Computed values

HfZrO4 (hafnium zirconate) (Pc), defect pair of C incorporated on the O sublattice and an interstitial H atom (C_O–H_i), on the O site with 2 Hf + 2 Zr neighbours at a mean 2.19 Å, net spin 1 μB at charge 0 and 0 μB at charge -1, in a metastable form at charge 0 | DD-r2SCAN (remark: one charge is never the lowest (negative U); such barriers missed their lab check, and real ones can be far lower) | height of the crossing point above the initial-state minimum in the configuration coordinate diagram, electron capture at q = 0 1.27 eV | nonradiative electron capture barrier in the Marcus approximation, charge state 0 before capture 1.26 eV
GaP (gallium monophosphide), Ga interstitial (Ga_i), net spin 0 μB at charge +1 and 1 μB at charge 0 | DFT (r2SCAN) (remark: one charge is never the lowest (negative U); one vibration describes it poorly; from an extrapolated curve; such barriers missed their lab check, and real ones can be far lower) | height of the crossing point above the initial-state minimum in the configuration coordinate diagram, electron capture at q = +1 0.27 eV | nonradiative electron capture barrier in the Marcus approximation, charge state +1 before capture 0.16 eV
monoclinic HfO2 (P21/c), N on O's site next to N on O's site, on the O site with 3 Hf neighbours at a mean 2.08 Å and the O site with 3 Hf neighbours at a mean 2.08 Å, net spin 2 μB at charge +2 and 1 μB at charge +1 | DFT (r2SCAN) (remark: the spin is unsure; such barriers missed their lab check, and real ones can be far lower) | height of the crossing point above the initial-state minimum in the configuration coordinate diagram, electron capture at q = +2 0.72 eV | nonradiative electron capture barrier in the Marcus approximation, charge state +2 before capture 0.57 eV
monoclinic ZrO2 (P21/c), C on O's site, on the O site with 3 Zr neighbours at a mean 2.09 Å, net spin 1 μB at charge +5 and 0 μB at charge +4, in a metastable form at charge +5 | DFT (r2SCAN) (remark: it has rearranged away from the named sites; one charge is never the lowest (negative U); such barriers missed their lab check, and real ones can be far lower) | height of the crossing point above the initial-state minimum in the configuration coordinate diagram, electron capture at q = +5 2.21 eV
Si (elemental silicon), defect pair of an interstitial F atom and an interstitial O atom (F_i–O_i), net spin 1 μB at charge 0 and 0 μB at charge -1, in a metastable form at charge -1 | DFT (r2SCAN) (remark: one charge is never the lowest (negative U); one charge would lose its carrier to a band; such barriers missed their lab check, and real ones can be far lower) | height of the crossing point above the initial-state minimum in the configuration coordinate diagram, electron capture at q = 0 0.14 eV | nonradiative electron capture barrier in the Marcus approximation, charge state 0 before capture 0.15 eV | Marcus hole-capture barrier, q = -1 1.69 eV
rutile germanium(IV) oxide, Ge vacancy (VGe), net spin 2 μB at charge 0 and 1 μB at charge -1 | DFT (r2SCAN) (remark: the same atoms are lower as another defect; the spin is unsure; such barriers missed their lab check, and real ones can be far lower) | height of the crossing point above the initial-state minimum in the configuration coordinate diagram, electron capture at q = 0 0.10 eV | nonradiative electron capture barrier in the Marcus approximation, charge state 0 before capture 0.16 eV | Marcus hole-capture barrier, q = -1 0.00 eV
bixbyite In2O3 (Ia-3), Rh on In's site, on the In site with 6 O neighbours at a mean 2.18 Å, net spin 2 μB at charge +2 and 1 μB at charge +1 | hybrid DFT (HSE06) (remark: the carrier changes its orbital on the way; the host also self-traps holes; from an extrapolated curve; such barriers missed their lab check, and real ones can be far lower) | classical barrier for hole capture at charge state +1 (configuration-coordinate diagram) 0.02 eV
beta-trisilicon tetranitride, defect pair of Ge incorporated on the Si sublattice and P incorporated on the Si sublattice (GeSi–PSi), net spin 1 μB at charge 0 and 0 μB at charge -1, in a metastable form at charge -1 | hybrid DFT (HSE06) (remark: one charge is never the lowest (negative U); from an extrapolated curve; such barriers missed their lab check, and real ones can be far lower) | classical barrier for hole capture at charge state -1 (configuration-coordinate diagram) 1.68 eV
3C-carborundum (F-43m), interstitial H atom (H_i), net spin 1 μB at charge 0 and 0 μB at charge -1, in a metastable form at charge 0 | DFT (r2SCAN) (remark: one charge is never the lowest (negative U); such barriers missed their lab check, and real ones can be far lower) | height of the crossing point above the initial-state minimum in the configuration coordinate diagram, electron capture at q = 0 0.28 eV | nonradiative electron capture barrier in the Marcus approximation, charge state 0 before capture 0.22 eV | Marcus hole-capture barrier, q = -1 0.03 eV
GaN (gallium mononitride), defect pair of Fe incorporated on the Ga sublattice and an interstitial H atom (Fe_Ga–H_i), net spin 5 μB at charge +1 and 4 μB at charge 0, in a metastable form at charge +1 | DD-r2SCAN (remark: the carrier changes its orbital on the way; one vibration describes it poorly; from an extrapolated curve; such barriers missed their lab check, and real ones can be far lower) | height of the crossing point above the initial-state minimum in the configuration coordinate diagram, electron capture at q = +1 0.29 eV
α-quartz silicon(IV) oxide (P3221), defect pair of Zr incorporated on the Si sublattice and an interstitial H atom (Zr_Si–H_i), net spin 0 μB at charge +1 and 1 μB at charge 0 | HISS (remark: one charge is never the lowest (negative U); from an extrapolated curve; such barriers missed their lab check, and real ones can be far lower) | height of the crossing point above the initial-state minimum in the configuration coordinate diagram, electron capture at q = +1 0.36 eV
beta-gallium sesquioxide, defect pair of Ti incorporated on the Ga sublattice and an O vacancy (TiGa–VO), on the Ga site with 6 O neighbours at a mean 2.00 Å and the O site with 3 Ga neighbours at a mean 1.87 Å, net spin 1 μB at charge +2 and 0 μB at charge +1, in a metastable form at charge +2 | DFT (r2SCAN) (remark: one charge is never the lowest (negative U); the pair isn't bound at some charges; such barriers missed their lab check, and real ones can be far lower) | height of the crossing point above the initial-state minimum in the configuration coordinate diagram, electron capture at q = +2 0.20 eV | nonradiative electron capture barrier in the Marcus approximation, charge state +2 before capture 0.23 eV
wurtzite AlN (P63mc), Sc on Al's site next to a vacancy of Al, net spin 2 μB at charge -1 and 1 μB at charge -2 | hybrid DFT (HSE06) (remark: the carrier changes its orbital on the way; from an extrapolated curve; such barriers missed their lab check, and real ones can be far lower) | classical barrier for hole capture at charge state -2 (configuration-coordinate diagram) 1.38 eV
InGaZnO4 (indium gallium zinc oxide) (P2/m), defect pair of Hf incorporated on the In sublattice and an interstitial F atom (Hf_In–F_i), with its cations ordered, on the In site with 6 O neighbours at a mean 2.19 Å, net spin 1 μB at charge +1 and 0 μB at charge 0, in a metastable form at charge 0 | hybrid DFT (HSE06) (remark: such barriers missed their lab check, and real ones can be far lower) | height of the crossing point above the initial-state minimum in the configuration coordinate diagram, electron capture at q = +1 0.00 eV | nonradiative electron capture barrier in the Marcus approximation, charge state +1 before capture 0.00 eV | classical barrier for hole capture at charge state 0 (configuration-coordinate diagram) 0.00 eV | Marcus hole-capture barrier, q = 0 0.01 eV
alpha-Al2O3 (R-3c), Ta on Al's site, net spin 1 μB at charge -3 and 0 μB at charge -4, in a metastable form at charge -3 | DD-r2SCAN (remark: one charge is never the lowest (negative U); an unsure charge correction; such barriers missed their lab check, and real ones can be far lower) | height of the crossing point above the initial-state minimum in the configuration coordinate diagram, electron capture at q = -3 0.11 eV | nonradiative electron capture barrier in the Marcus approximation, charge state -3 before capture 0.11 eV
ZnO (zinc monoxide), Cu incorporated on the Zn sublattice (CuZn), net spin 2 μB at charge +1 and 1 μB at charge 0 | HISS (remark: such barriers missed their lab check, and real ones can be far lower) | classical barrier for hole capture at charge state 0 (configuration-coordinate diagram) 0.09 eV
tetragonal strontium titanium trioxide (I4/mcm), Mg incorporated on the Ti sublattice (MgTi), net spin 0 μB at charge 0 and 1 μB at charge -1, in a metastable form at charge -1 | DD-r2SCAN (remark: one charge is never the lowest (negative U); one vibration describes it poorly; depends on the cell's size; may include a distortion of the host itself; from an extrapolated curve; such barriers missed their lab check, and real ones can be far lower) | height of the crossing point above the initial-state minimum in the configuration coordinate diagram, electron capture at q = 0 0.20 eV | nonradiative electron capture barrier in the Marcus approximation, charge state 0 before capture 0.09 eV | Marcus hole-capture barrier, q = -1 0.59 eV